Relaxed structures from a DFT study of interstitial H near the interface of HfO2 on Ga-terminated GaAs(001)

They can include metastable forms and reference structures, such as a clean host or a free molecule. Learned potentials proposed many of the starting structures, and made any amorphous part.

A periodic cell (As80Ga96H5Hf76O174, net moment 1 μB), relaxed in HSE06:
431
Lattice="11.3358 11.3358 0 -11.3358 11.3358 0 0.2078 -0.655 27.7449" pbc="T T T"
Ga -5.822 8.312 0.233
Ga 5.563 8.278 0.21
Ga 3.401 10.845 0.229
Ga -7.968 10.862 0.206
Ga -3.034 11.699 0.238
Ga 8.333 11.686 0.197
Ga -0.279 3.052 0.368
Ga -5.418 14.021 0.432
Ga 5.926 14.02 0.449
Ga -0.269 14.377 0.371
Ga 2.525 5.551 0.455
Ga 2.522 16.876 0.46
Ga 0.413 8.163 0.576
Ga 0.406 19.481 0.576
Ga -2.645 5.585 0.767
Ga -2.627 16.899 0.773
As 7.632 9.415 1.128
As -4.147 9.777 1.536
As -6.988 12.623 1.658
As 4.316 12.662 1.667
As 4.225 6.912 1.756
As -9.667 9.822 1.758
As 1.678 9.831 1.767
As -1.404 12.711 1.756
As 9.915 12.712 1.756
As 4.21 18.226 1.755
As 1.344 4.075 1.895
As -4.183 4.166 1.945
As 1.349 15.398 1.899
As -4.181 15.49 1.941
As -1.207 7.046 2.01
As -1.158 18.315 2.028
H 6.55 10.358 2.317
Ga -5.536 11.177 3.075
Ga -11.216 11.253 3.076
Ga 0.125 11.257 3.089
Ga -5.643 5.613 3.235
Ga 5.696 5.608 3.225
Ga -2.748 8.532 3.172
Ga -8.415 14.003 3.152
Ga 2.908 14.019 3.171
Ga 2.908 19.682 3.25
Ga -2.689 19.796 3.175
Ga -2.758 2.738 3.299
Ga 2.909 8.359 3.257
Ga 5.638 11.352 3.28
Ga -2.748 14.06 3.296
Ga 0.103 5.559 3.397
Ga 0.131 16.853 3.42
As -4.17 7.047 4.579
As 7.153 7.051 4.579
As -6.975 9.813 4.571
As -1.293 9.889 4.588
As 10.03 9.897 4.58
As -9.842 12.626 4.581
As -4.183 12.597 4.604
As 1.487 12.634 4.6
As -7.029 15.469 4.597
As 4.303 15.481 4.614
As -1.36 4.142 4.721
As 1.54 6.984 4.731
As 4.293 9.826 4.652
As 7.15 12.673 4.681
As -1.367 15.469 4.732
As 1.539 18.321 4.738
Ga 0.104 2.707 6.047
Ga -5.58 8.426 6.027
Ga 0.072 8.437 6.047
Ga 5.75 8.435 6.038
Ga -8.418 11.207 6.002
Ga -2.726 11.255 6.041
Ga -5.581 14.06 6.004
Ga -2.807 16.942 6.049
Ga 0.066 19.778 6.041
Ga 2.953 5.546 6.089
Ga -2.799 5.606 6.051
Ga 2.868 11.219 6.065
Ga 8.601 11.259 6.051
Ga 0.093 14.042 6.063
Ga 5.745 14.112 6.063
Ga 2.951 16.894 6.103
As -1.355 7.012 7.439
As -4.16 9.834 7.432
As 7.172 9.838 7.441
As -6.998 12.643 7.405
As 4.328 12.656 7.426
As -1.358 18.349 7.434
As -1.318 1.324 7.483
As 1.513 4.124 7.451
As -4.184 4.187 7.505
As -6.969 7.006 7.482
As 4.361 6.998 7.477
As -9.839 9.83 7.476
As 1.468 9.825 7.516
As -1.325 12.654 7.492
As -4.192 15.491 7.471
As 1.509 15.464 7.457
Ga 2.966 2.732 8.838
Ga 0.072 5.56 8.813
Ga -5.579 11.254 8.843
Ga 0.067 16.899 8.814
Ga 0.081 -0.092 8.916
Ga -2.734 2.747 8.901
Ga -5.58 5.612 8.939
Ga 5.755 5.59 8.916
Ga -8.419 8.403 8.899
Ga -2.774 8.418 8.854
Ga 2.917 8.397 8.904
Ga 8.563 8.416 8.854
Ga 0.059 11.243 8.943
Ga 5.752 11.26 8.85
Ga -2.741 14.081 8.898
Ga 2.957 14.077 8.855
As 1.57 1.341 10.262
As -1.313 4.194 10.298
As 4.328 4.151 10.297
As 1.488 6.913 10.256
As -4.157 7.046 10.33
As 7.174 7.033 10.315
As -6.972 9.848 10.284
As -1.418 9.824 10.302
As 4.362 9.847 10.286
As 9.931 9.828 10.284
As -4.174 12.645 10.293
As 7.164 12.649 10.293
As 1.562 12.679 10.272
As -1.318 15.529 10.295
As 4.327 15.496 10.305
As 1.489 18.253 10.251
Ga 0.208 2.805 11.643
Ga 0.006 8.322 11.585
Ga 0.201 14.144 11.649
Ga 0.008 19.661 11.579
Ga 2.884 5.52 11.743
Ga -2.729 5.627 11.717
Ga 5.765 8.465 11.748
Ga -8.368 11.278 11.704
Ga 2.964 11.278 11.707
Ga -5.568 14.084 11.697
Ga 5.768 14.088 11.699
Ga 2.881 16.862 11.746
Ga -2.732 16.961 11.713
Ga -5.572 8.473 11.756
Ga -2.868 11.18 11.788
Ga 8.478 11.179 11.776
As -1.245 1.35 12.893
As -9.829 9.705 12.862
As 1.505 9.705 12.867
As -1.25 12.687 12.9
As -7.003 7.003 13.05
As 4.332 7 13.046
As -4.16 4.23 13.121
As -4.161 15.563 13.12
As -1.376 7.025 13.183
As -6.96 12.719 13.174
As 4.375 12.721 13.172
As -1.375 18.362 13.174
As 1.513 4.124 13.269
As 7.058 9.81 13.341
As 1.511 15.463 13.271
As -4.284 9.813 13.355
Ga -0.179 10.883 14.071
Ga 11.16 10.882 14.066
Ga -2.728 2.643 14.251
Ga -2.732 13.979 14.258
Ga 2.787 8.297 14.393
Ga 2.788 19.637 14.394
Ga 5.579 5.498 14.485
Ga 0.272 5.853 14.521
Ga 5.58 16.838 14.49
Ga 0.27 17.193 14.52
Ga 3.266 3.001 14.65
Ga -2.648 8.508 14.712
Ga 8.689 8.508 14.703
Ga -5.329 11.677 14.685
Ga 6.011 11.676 14.675
Ga 3.268 14.34 14.652
O -3.743 12.612 14.916
O 7.597 12.61 14.906
O -1.528 9.958 14.959
O 9.809 9.958 14.952
O 1.652 6.982 15.09
O 1.654 18.318 15.087
O 4.294 4.402 15.311
O 4.297 15.741 15.313
H -7.969 9.282 15.445
H 3.365 9.276 15.448
O -10.78 11.217 15.73
O 0.551 11.221 15.735
O -2.292 2.982 16.045
O -2.295 14.316 16.054
O -5.388 6.097 16.199
O 5.948 6.092 16.194
O -8.217 13.371 16.17
O 3.122 13.375 16.173
O -0.247 5.449 16.275
O -0.251 16.787 16.274
O -3.111 7.809 16.389
O 8.226 7.804 16.38
O -0.418 8.129 16.504
O -5.512 12.184 16.48
O 5.825 12.184 16.471
O -0.415 19.464 16.497
O -5.833 9.117 16.849
O 5.505 9.113 16.834
Hf -0.859 10.192 16.957
Hf 10.475 10.191 16.951
Hf -9.68 12.26 17.017
Hf 1.655 12.264 17.021
Hf -3.509 12.796 17.021
Hf 7.827 12.797 17.011
O 0.773 2.775 17.137
O 0.775 14.114 17.133
Hf 1.436 18.36 17.149
Hf 1.432 7.024 17.153
O 3.495 7.266 17.182
O -8.015 11.124 17.169
O 3.318 11.125 17.16
O -2.576 11.152 17.212
O 8.76 11.153 17.204
O 3.498 18.604 17.189
Hf -0.93 3.83 17.286
Hf 4.237 5.255 17.264
Hf -0.927 15.165 17.287
Hf 4.239 16.593 17.268
Hf -4.935 7.575 17.52
Hf 6.402 7.572 17.51
O 2.209 5.145 17.633
O 2.211 16.481 17.632
O 1.712 8.988 17.8
O 1.712 20.324 17.797
Hf -1.598 7.332 17.893
Hf -7.529 9.337 17.893
Hf 3.809 9.338 17.876
Hf 4.549 12.716 17.948
Hf -1.596 18.663 17.884
Hf -6.787 12.713 17.958
O 0.038 0.289 18.182
O 0.041 11.626 18.191
O -2.067 5.315 18.311
O -7.262 14.806 18.267
O 4.077 14.809 18.269
O -2.065 16.646 18.311
O -2.175 2.344 18.564
O -4.79 13.29 18.641
O 6.545 13.298 18.629
O -2.175 13.673 18.576
O -5.979 6.049 18.727
O 5.354 6.051 18.719
O -1.028 9.162 18.744
O -1.031 20.493 18.736
Hf 1.989 3.549 18.846
Hf 1.994 14.886 18.85
O 0.214 6.945 18.869
O -3.411 7.796 18.919
O 7.925 7.79 18.908
O 0.218 18.282 18.862
O -8.853 12.861 18.954
O 2.486 12.866 18.951
O -0.074 3.847 19.194
O -6.429 11.146 19.176
O 4.906 11.146 19.161
O -0.07 15.18 19.194
O -6.296 8.436 19.368
O 5.03 8.439 19.357
Hf 0.886 8.961 19.671
Hf 0.881 20.292 19.664
Hf -0.74 1.142 19.84
Hf -0.74 12.471 19.854
O 2.538 7.316 20.063
O -8.616 10.055 20.052
O 2.718 10.064 20.06
O 2.547 18.645 20.068
Hf -1.714 4.701 20.195
Hf -1.71 16.029 20.194
Hf -3.675 13.446 20.3
Hf 7.659 13.459 20.288
O -2.498 11.783 20.44
O 8.836 11.792 20.416
Hf -6.813 6.736 20.544
Hf 4.516 6.744 20.535
O 2.278 4.578 20.581
O 2.286 15.912 20.587
O 0.223 10.739 20.678
O 0.224 22.076 20.663
O -3.62 4.109 20.841
Hf -6.461 9.968 20.806
Hf 4.872 9.975 20.794
O -3.62 15.437 20.834
Hf -3.412 8.037 20.863
Hf 7.926 8.034 20.85
O 0.799 1.867 21.051
O -1.601 2.746 21.081
O -2.073 6.525 21.114
Hf -9.042 11.749 21.148
O 0.8 13.202 21.059
O -1.6 14.079 21.091
O -2.067 17.859 21.1
Hf 2.291 11.747 21.167
O 5.029 4.743 21.3
O 6.445 6.786 21.346
O -4.559 9.683 21.302
O 6.78 9.687 21.265
O 5.037 16.075 21.319
O -4.886 6.784 21.362
O -0.185 5.084 21.541
Hf 1.446 6.383 21.491
O 0.458 8.174 21.523
O -0.181 16.417 21.542
Hf 1.455 17.716 21.496
O 0.459 19.506 21.517
O -2.086 9.38 21.641
O 9.251 9.381 21.622
O -7.848 13.503 21.72
O 3.483 13.499 21.734
O -4.594 12.482 21.805
O 6.744 12.495 21.788
O -6.946 8.326 21.964
O 4.386 8.333 21.954
O -7.192 11.25 22.14
O 4.153 11.249 22.143
Hf 3.395 4.054 22.232
Hf 8.075 10.954 22.242
Hf 3.4 15.386 22.243
Hf -3.258 10.947 22.275
Hf -0.064 3.13 22.441
Hf -4.65 4.95 22.437
O 3.225 6.207 22.428
Hf -4.659 16.285 22.415
O 3.231 17.538 22.439
Hf -0.064 14.463 22.452
Hf -0.264 9.843 22.636
Hf -0.267 21.18 22.619
O -9.719 10.734 22.757
O 1.62 10.73 22.772
Hf -1.301 6.305 23.101
Hf -1.295 17.641 23.089
O 1.64 3.887 23.228
O -1.436 11.501 23.175
O 9.895 11.501 23.161
O 1.642 15.219 23.236
O -3.357 6.255 23.349
O -3.357 17.588 23.317
Hf -6.626 12.786 23.391
Hf 4.707 12.781 23.406
O -1.425 4.236 23.541
O 0.685 6.422 23.528
O -1.419 15.577 23.547
O 0.687 17.762 23.529
O -4.982 14.37 23.569
O 6.358 14.369 23.583
O -1.223 8.313 23.747
O -1.225 19.65 23.728
Hf 4.131 7.637 23.847
Hf -7.179 7.628 23.859
O 0.341 1.974 24.016
O 5.579 5.613 24.046
O 7.598 10.286 24.037
O 0.334 13.308 24.029
O -5.757 5.62 24.064
O -3.691 10.262 24.087
O 3.903 3.395 24.197
O 3.908 14.73 24.208
O -6.983 9.763 24.426
O 4.339 9.76 24.439
O -8.353 12.432 24.503
O 2.978 12.432 24.512
O 2.309 19.62 24.55
O -5.306 7.985 24.592
O 6.002 7.977 24.566
O 2.287 8.291 24.551
Hf -8.919 10.372 24.702
Hf 2.412 10.376 24.728
O 0.166 10.222 24.794
O -5.443 12.043 24.847
O 0.171 21.546 24.772
O 5.881 12.047 24.87
Hf -0.777 0.703 25.122
Hf 1.92 2.911 25.081
Hf -0.782 12.041 25.145
Hf 1.92 14.245 25.09
O 3.343 6.119 25.22
O 3.354 17.451 25.231
O -2.197 2.146 25.3
O -1.707 6.265 25.29
Hf -3.937 6.519 25.3
Hf 6.168 9.837 25.282
Hf -5.175 9.852 25.293
O -2.197 13.49 25.302
Hf -4.208 13.684 25.323
Hf 7.126 13.678 25.335
O -1.72 17.617 25.276
Hf -3.952 17.854 25.253
Hf 1.395 6.556 25.419
Hf 1.408 17.887 25.419
O -3.571 4.383 25.524
O -3.575 15.722 25.503
Hf -1.482 4.232 25.565
O 0.613 4.559 25.582
Hf -1.437 8.789 25.642
Hf -1.489 15.582 25.57
O 0.611 15.898 25.587
Hf -1.42 20.113 25.625
Hf 4.748 4.685 25.68
Hf 4.754 16.021 25.696
O 7.974 8.368 26.017
O -3.341 8.337 26.13
O 9.578 10.675 26.424
O 0.508 1.792 26.454
O -1.764 10.67 26.477
O 0.523 13.115 26.461
O 0.083 7.904 26.562
O -8.856 10.62 26.617
O 2.511 10.61 26.642
O -5.602 14.396 26.64
O 0.093 19.224 26.555
O 3.098 3.877 26.661
O -5.479 6.225 26.709
O 5.862 6.206 26.68
O 5.739 14.395 26.657
O 3.098 15.206 26.665
O -6.252 9.263 27.181
O 5.123 9.257 27.218
O -4.025 12.264 27.218
O 7.314 12.254 27.233
H -3.104 5.923 27.493
O 1.777 6.305 27.52
H -3.059 17.232 27.477
O 1.786 17.635 27.52
O -1.309 3.73 27.578
O -1.3 15.046 27.571

A periodic cell (As80Ga96H5Hf76O174, charge -1), relaxed in HSE06:
431
Lattice="11.3358 11.3358 0 -11.3358 11.3358 0 0.2078 -0.655 27.7449" pbc="T T T"
Ga -5.825 8.316 0.237
Ga 5.505 8.329 0.22
Ga -7.972 10.854 0.218
Ga 3.369 10.893 0.211
Ga -3.034 11.701 0.238
Ga 8.288 11.717 0.211
Ga -0.279 3.05 0.374
Ga -5.409 14.023 0.437
Ga 5.898 14.033 0.442
Ga -0.266 14.4 0.38
Ga 2.522 5.549 0.459
Ga 2.503 16.874 0.461
Ga 0.408 8.163 0.577
Ga 0.339 19.431 0.611
Ga -2.646 5.585 0.765
Ga -2.58 16.981 0.812
As 7.189 9.796 1.431
As -4.144 9.777 1.537
As -9.664 9.796 1.733
As -6.983 12.623 1.658
As 4.368 12.617 1.68
As -1.403 12.717 1.75
As 9.93 12.705 1.745
As 4.208 18.223 1.749
As 4.218 6.889 1.75
As 1.677 9.829 1.757
As 1.349 4.067 1.895
As -4.179 4.163 1.936
As 1.336 15.414 1.915
As -4.158 15.503 1.91
As -1.205 7.04 2.011
As -1.318 18.523 2.131
Ga 5.868 11.115 3.095
Ga -11.178 11.244 3.058
Ga -5.532 11.179 3.076
Ga 0.127 11.254 3.077
Ga 2.927 14 3.137
Ga -5.639 5.607 3.224
Ga 2.911 8.345 3.245
Ga -2.745 8.528 3.172
Ga -8.41 13.996 3.159
Ga -5.641 16.901 3.215
Ga 2.907 19.682 3.246
Ga -2.743 2.731 3.286
Ga -2.748 14.072 3.287
Ga 0.051 16.947 3.337
Ga 0.108 5.55 3.396
Ga 8.241 8.855 3.488
H 7.206 9.81 4.378
As -4.167 7.04 4.576
As -6.969 9.808 4.568
As 4.36 9.793 4.57
As -1.287 9.886 4.583
As -9.832 12.622 4.58
As -4.174 12.599 4.599
As 1.508 12.621 4.579
As 7.172 12.614 4.601
As -7.031 15.452 4.6
As 4.313 15.461 4.594
As -4.191 18.269 4.61
As -1.2 21.241 4.604
As -1.351 4.134 4.716
As 1.545 6.974 4.726
As -1.337 15.47 4.702
As 1.544 18.297 4.713
Ga 0.108 2.695 6.049
Ga -2.792 5.595 6.043
Ga -5.575 8.42 6.023
Ga 0.083 8.431 6.039
Ga 5.777 8.395 6
Ga -8.413 11.199 6.001
Ga 2.928 11.192 5.992
Ga 8.639 11.245 6.009
Ga -2.719 11.254 6.034
Ga 0.115 14.038 6.031
Ga -5.575 14.05 6.006
Ga 5.771 14.06 5.994
Ga 0.109 19.754 6.042
Ga 2.962 5.544 6.092
Ga -2.785 16.885 6.056
Ga 2.956 16.875 6.075
As 1.519 4.117 7.447
As -1.347 7.004 7.432
As -4.152 9.829 7.428
As 7.192 9.822 7.405
As -6.992 12.633 7.408
As 4.352 12.633 7.394
As 1.522 15.452 7.445
As -1.348 18.334 7.423
As -1.315 1.322 7.487
As -4.179 4.151 7.472
As -6.967 6.991 7.469
As 4.367 6.994 7.479
As -9.82 9.818 7.488
As 1.509 9.82 7.478
As -1.308 12.655 7.475
As -4.183 15.464 7.488
Ga 2.971 2.726 8.837
Ga 0.078 5.552 8.809
Ga -2.765 8.41 8.848
Ga 8.568 8.41 8.834
Ga -5.571 11.245 8.842
Ga 5.777 11.235 8.821
Ga 2.977 14.056 8.826
Ga 0.076 16.89 8.801
Ga 0.087 -0.097 8.909
Ga -2.723 2.741 8.895
Ga -5.57 5.586 8.908
Ga 5.759 5.582 8.91
Ga -8.402 8.391 8.899
Ga 2.925 8.385 8.897
Ga 0.088 11.234 8.908
Ga -2.728 14.062 8.901
As 1.497 18.241 10.247
As 1.577 1.333 10.262
As 4.336 4.143 10.297
As -1.309 4.191 10.299
As 1.492 6.908 10.254
As -4.152 7.029 10.314
As 7.185 7.026 10.307
As -6.959 9.837 10.288
As -1.398 9.821 10.283
As 4.374 9.839 10.274
As 9.938 9.817 10.276
As -4.164 12.631 10.297
As 7.171 12.637 10.281
As 1.578 12.67 10.256
As -1.306 15.52 10.292
As 4.337 15.479 10.289
Ga 0.213 2.799 11.64
Ga 0.012 8.318 11.581
Ga 0.214 14.133 11.638
Ga 0.014 19.652 11.572
Ga 2.891 5.515 11.738
Ga -2.724 5.622 11.714
Ga 5.775 8.458 11.739
Ga -8.361 11.269 11.702
Ga 2.977 11.268 11.695
Ga -5.559 14.076 11.696
Ga 5.777 14.075 11.688
Ga 2.892 16.848 11.733
Ga -2.724 16.954 11.707
Ga -5.559 8.458 11.751
Ga -2.851 11.167 11.78
Ga 8.485 11.17 11.765
As -1.241 1.343 12.892
As -9.825 9.698 12.862
As 1.512 9.701 12.863
As -1.239 12.68 12.896
As -6.997 6.991 13.046
As 4.339 6.995 13.044
As -4.157 4.222 13.119
As -4.154 15.559 13.12
As -1.372 7.022 13.182
As -6.953 12.713 13.175
As 4.383 12.714 13.169
As -1.369 18.355 13.174
As 1.519 4.119 13.267
As 7.064 9.805 13.338
As 1.52 15.454 13.265
As -4.272 9.803 13.351
Ga -0.17 10.877 14.07
Ga 11.164 10.876 14.066
Ga -2.724 2.637 14.251
Ga -2.724 13.973 14.256
Ga 2.793 8.293 14.39
Ga 2.792 19.627 14.389
Ga 5.584 5.496 14.487
Ga 0.277 5.849 14.518
Ga 5.584 16.83 14.491
Ga 0.276 17.184 14.516
Ga 3.273 2.998 14.65
Ga 3.273 14.333 14.649
Ga -2.641 8.503 14.714
Ga 8.694 8.503 14.704
Ga -5.32 11.672 14.681
Ga 6.016 11.671 14.676
O -3.735 12.607 14.916
O 7.602 12.606 14.912
O -1.521 9.955 14.96
O 9.813 9.954 14.956
O 1.653 6.982 15.09
O 1.655 18.313 15.089
O 4.299 4.4 15.314
O 4.299 15.734 15.317
H -7.965 9.269 15.444
H 3.37 9.273 15.444
O -10.779 11.218 15.732
O 0.556 11.219 15.737
O -2.291 2.98 16.048
O -2.291 14.315 16.053
O -5.389 6.094 16.201
O 5.947 6.094 16.197
O -8.215 13.372 16.172
O 3.12 13.372 16.172
O -0.243 5.445 16.273
O -0.246 16.781 16.272
O -3.111 7.806 16.393
O 8.226 7.806 16.385
O -0.42 8.127 16.507
O -5.509 12.184 16.478
O 5.826 12.184 16.473
O -0.417 19.462 16.503
O -5.833 9.114 16.848
O 5.503 9.114 16.841
Hf -0.857 10.193 16.957
Hf 10.478 10.191 16.953
Hf -9.681 12.263 17.02
Hf 1.655 12.265 17.024
Hf -3.507 12.796 17.021
Hf 7.829 12.796 17.016
O 0.773 2.777 17.139
O 0.774 14.115 17.141
Hf 1.429 7.025 17.153
O 3.493 7.267 17.186
O -8.017 11.124 17.166
O 3.317 11.125 17.165
O -2.574 11.152 17.212
O 8.762 11.152 17.208
Hf 1.432 18.36 17.151
O 3.495 18.603 17.191
Hf -0.929 3.832 17.288
Hf 4.236 5.256 17.267
Hf -0.928 15.168 17.291
Hf 4.236 16.591 17.27
Hf -4.937 7.572 17.522
Hf 6.402 7.573 17.516
O 2.209 5.146 17.637
O 2.209 16.482 17.639
O 1.709 8.99 17.799
O 1.71 20.324 17.8
Hf -1.601 7.336 17.9
Hf -7.53 9.338 17.89
Hf 3.807 9.337 17.883
Hf -1.599 18.668 17.893
Hf -6.787 12.714 17.954
Hf 4.55 12.714 17.95
O 0.038 0.291 18.186
O 0.038 11.629 18.191
O -2.069 5.316 18.312
O -7.262 14.808 18.268
O 4.074 14.807 18.27
O -2.068 16.651 18.314
O -2.176 2.342 18.568
O -4.792 13.294 18.64
O 6.545 13.296 18.634
O -2.177 13.676 18.574
O -5.985 6.05 18.729
O 5.353 6.052 18.724
O -1.03 9.164 18.745
O -1.03 20.497 18.741
Hf 1.989 3.551 18.853
O 0.213 6.947 18.87
O -3.416 7.799 18.923
O 7.923 7.796 18.917
Hf 1.989 14.888 18.858
O 0.214 18.282 18.865
O -8.851 12.864 18.953
O 2.484 12.866 18.957
O -0.074 3.853 19.194
O -6.43 11.143 19.169
O 4.908 11.145 19.164
O -0.074 15.187 19.198
O -6.306 8.437 19.369
O 5.029 8.44 19.363
Hf 0.885 8.964 19.673
Hf 0.884 20.294 19.672
Hf -0.744 1.138 19.847
Hf -0.745 12.475 19.854
O 2.537 7.322 20.069
O -8.62 10.063 20.056
O 2.715 10.068 20.058
O 2.536 18.655 20.077
Hf -1.717 4.702 20.198
Hf -1.716 16.037 20.2
Hf -3.68 13.455 20.303
Hf 7.657 13.458 20.297
O -2.505 11.79 20.439
O 8.832 11.79 20.429
Hf 4.516 6.743 20.543
O 2.281 4.586 20.582
Hf -6.822 6.74 20.55
O 2.282 15.924 20.587
O 0.218 10.744 20.674
O 0.22 22.078 20.67
O -3.624 4.11 20.845
Hf -6.468 9.972 20.806
Hf 4.868 9.975 20.801
O -3.624 15.445 20.843
Hf -3.419 8.039 20.867
Hf 7.922 8.039 20.861
O 0.796 1.873 21.05
O -1.604 2.747 21.083
O -2.076 6.529 21.112
O 0.794 13.21 21.057
O -1.607 14.083 21.09
O -2.074 17.862 21.113
Hf -9.048 11.754 21.156
Hf 2.289 11.758 21.16
O 5.031 4.749 21.312
O -4.566 9.688 21.299
O 6.774 9.691 21.282
O 5.031 16.081 21.32
O -4.894 6.789 21.362
O 6.443 6.792 21.355
O -0.187 5.087 21.541
Hf 1.443 6.387 21.495
O 0.453 8.179 21.523
O -0.188 16.419 21.549
Hf 1.444 17.721 21.507
O 0.452 19.512 21.523
O -2.094 9.387 21.638
O 9.246 9.386 21.634
O -7.853 13.511 21.72
O 3.48 13.51 21.727
O -4.599 12.49 21.804
O 6.742 12.496 21.799
O -6.952 8.332 21.967
O 4.384 8.334 21.959
O -7.194 11.258 22.137
O 4.148 11.262 22.135
Hf 3.396 4.061 22.239
Hf 3.392 15.395 22.246
Hf -3.266 10.953 22.276
Hf 8.07 10.954 22.265
Hf -0.069 3.131 22.447
Hf -4.659 4.95 22.444
O 3.222 6.211 22.434
Hf -4.658 16.293 22.437
O 3.224 17.545 22.444
Hf -0.076 14.464 22.459
Hf -0.274 9.851 22.633
Hf -0.272 21.183 22.633
O -9.722 10.737 22.762
O 1.613 10.738 22.764
Hf -1.305 6.309 23.101
Hf -1.304 17.642 23.107
O 1.636 3.888 23.227
O -1.446 11.51 23.175
O 9.891 11.504 23.17
O 1.632 15.221 23.232
O -3.364 6.259 23.346
O -3.365 17.601 23.341
Hf -6.63 12.794 23.392
Hf 4.706 12.794 23.402
O -1.428 4.242 23.54
O 0.681 6.43 23.527
O 0.682 17.769 23.536
O -4.984 14.378 23.569
O 6.351 14.379 23.579
O -1.427 15.576 23.558
O -1.23 8.319 23.741
O -1.228 19.657 23.743
Hf -7.191 7.638 23.867
Hf 4.14 7.637 23.857
O 0.335 1.974 24.019
O 0.334 13.302 24.026
O -5.768 5.629 24.064
O 5.564 5.627 24.054
O -3.702 10.265 24.083
O 7.611 10.275 24.063
O 3.903 3.403 24.2
O 3.9 14.742 24.206
O -6.991 9.77 24.427
O 4.337 9.772 24.414
O -8.357 12.441 24.497
O 2.979 12.44 24.502
O -5.315 7.993 24.593
O 6.012 7.988 24.584
O 2.293 8.295 24.554
O 2.297 19.633 24.558
Hf -8.926 10.382 24.713
Hf 2.406 10.382 24.714
O 0.16 10.226 24.783
O -5.448 12.049 24.843
O 0.166 21.561 24.785
O 5.88 12.053 24.861
Hf -0.784 0.71 25.141
Hf 1.918 2.915 25.084
Hf 1.911 14.253 25.09
O 3.34 6.125 25.228
Hf -0.784 12.047 25.154
O 3.341 17.47 25.243
O -2.199 2.16 25.293
O -1.709 6.272 25.284
Hf -3.943 6.526 25.3
Hf -5.184 9.86 25.297
Hf 6.143 9.853 25.286
O -2.2 13.495 25.318
Hf -4.213 13.69 25.329
Hf 7.123 13.691 25.346
O -1.713 17.613 25.28
Hf -3.945 17.864 25.294
Hf 1.393 6.561 25.422
Hf 1.389 17.902 25.436
O -3.573 4.39 25.522
O -3.586 15.725 25.502
Hf -1.483 4.239 25.568
O 0.61 4.565 25.576
Hf -1.439 8.791 25.638
Hf -1.495 15.587 25.592
O 0.605 15.902 25.58
Hf -1.433 20.126 25.642
Hf 4.747 4.697 25.693
Hf 4.739 16.036 25.698
O -3.342 8.341 26.124
O 7.991 8.348 26.096
O 0.509 1.798 26.453
O -1.765 10.67 26.474
O 9.562 10.681 26.451
O 0.511 13.133 26.46
O 0.081 7.907 26.558
O -8.842 10.646 26.622
O 2.469 10.64 26.624
O -5.608 14.398 26.64
O 5.721 14.417 26.649
O 0.074 19.234 26.57
O 3.092 3.879 26.657
O -5.48 6.232 26.706
O 5.851 6.231 26.698
O 3.084 15.212 26.658
O -6.252 9.264 27.179
O 5.045 9.264 27.151
O -4.033 12.255 27.207
O 7.321 12.319 27.205
H -3.056 17.22 27.445
H -3.091 5.926 27.482
O 1.765 6.298 27.519
O 1.751 17.625 27.527
O -1.303 3.734 27.575
O -1.286 15.085 27.593
